Computed values

We ran harmonic transition-state theory on optB88-vdW//rev-vdW-DF2 on the dissociation of Zn(C<sub>2</sub>H<sub>5</sub>)<sub>2</sub>* into Zn(C<sub>2</sub>H<sub>5</sub>)* and C<sub>2</sub>H<sub>5</sub>* on the Mo(110) surface precovered with C<sub>2</sub>H<sub>5</sub> at 3.6 nm⁻² (in-plane cell area 1.12 nm²) (remark: the same calculation in rev-vdW-DF2 missed its lab check on clean surfaces' barriers; the layer rearranges into a higher form than its reference, and a lower one may exist; may be too fast, as any rise to the separated fragments isn't counted) and found that its log10(s<sub>r</sub>) at 300 °C, with s<sub>r</sub> the reactive sticking coefficient without blocking by the layer is 0.0.
We ran harmonic transition-state theory on rev-vdW-DF2 on the reaction Ir(MeCp)(chd)* → Ir(cyclo[C(CH2)CHCHCHCH])(chd)* + H* on Ir(211) precovered with 7.7 NH per nm² (1.82 nm² cell, chd: 1,3-cyclohexadiene) (remark: this method missed its lab check on clean surfaces' barriers; may be too fast, as any rise to the separated fragments isn't counted) and found that its log10(s<sub>r</sub>) at 300 °C, with s<sub>r</sub> the reactive sticking coefficient without blocking by the layer is -0.1.
When the Ru(acac)2(CO)<sub>2</sub>* → Ru(CH<sub>3</sub>C(O)CHC(CH<sub>2</sub>)O)(acac)(CO)<sub>2</sub>* + H* step on Ru(0001) with 4.4 C<sub>2</sub>H<sub>5</sub> per 100 Å² preadsorbed (1.59 nm² cell, acac: acetylacetonate) is calculated with harmonic transition-state theory on r2SCAN+rVV10//rev-vdW-DF2 (remark: the same calculation in rev-vdW-DF2 missed its lab check on clean surfaces' barriers; the layer rearranges into a higher form than its reference, and a lower one may exist; the search may have missed a lower arrangement of the layer; any barrier to entering the layer is left out; may be too fast, as any rise to the separated fragments isn't counted), the log10(s<sub>r</sub>) at 300 °C, with s<sub>r</sub> the reactive sticking coefficient without blocking by the layer is 0.0.
We ran harmonic transition-state theory on r2SCAN+rVV10//rev-vdW-DF2 on the reaction CH3CH2I* → CH3CHI* + H* on Rh(111) precovered with 6.0 Cl per nm² (1.01 nm² cell) (remark: the same calculation in rev-vdW-DF2 missed its lab check on clean surfaces' barriers; any barrier to entering the layer is left out; the slab's lower magnetic state isn't used) and found that its log10(s<sub>r</sub>) at 300 °C, with s<sub>r</sub> the reactive sticking coefficient without blocking by the layer is -1.4.